formula, system, theory, remark, result
the gas-phase dissociative ionization e⁻ + tBuOH → (CH3)2COH + CH3⁺ + 2 e⁻, parent molecule: tert-butanol, r2SCAN-D4//ωB97X-D3(BJ), -, thermochemical reaction threshold ΔE(0 K) 13.35 eV
"Cu adatom on Cu(111), ε_biax = +3%", -, DFT-PBEsol, not checked against measurements, lowest hopping diffusion barrier 0.066 eV